With r²SCAN, we obtain for SnMnAc$_{2}$S$_{6}$ (P2$_{1}$/c, No. 14) an average volume per atom of 23.8 A^3/atom.